Crystal & Symmetry & Theory & Result \\
\hline
cubic Fr2FeCl6 & Fm-3m & r²SCAN+U+rVV10 & electronic density of states N(EF) with SO coupling 0.59 per eV per atom \\
tetragonal LaYRh2B2N2 & P4mm & r2SCAN meta-GGA & mean atomic volume 13.4 Å³/atom \\
ScZrPt2Sn2 & R3m & r2SCAN meta-GGA & ⟨V_Bader⟩(Sc) 11.4 Å³; ⟨V_Bader⟩(Zr) 14.8 Å³; ⟨V_Bader⟩(Pt) 27.8 Å³; ⟨V_Bader⟩(Sn) 24.1 Å³ \\
MnAl4 & Cm & r2SCAN meta-GGA & elastic constant C44 62.7 GPa; elastic constant C55 67.6 GPa; elastic constant C66 54.0 GPa; elastic constant C15 1.1 GPa; elastic constant C25 -4.2 GPa; elastic constant C35 6.4 GPa \\